| compound | symmetry | method | bulk modulus [GPa] |
|---|---|---|---|
| ZnSnPAs | I212121 | SevenNet-l3i5 (machine-learned potential) | 59 |
| HfZrAs3Se | P4mm | DFT (LDA) | 128 |